DFT results

| Formula | Method | Remark | Energy relative to the P4mm structure [meV/atom] |
|---|---|---|---|
| cubic strontium titanate | r2SCAN | doubtful: it includes the strain energy of another functional's geometry | -1.72 |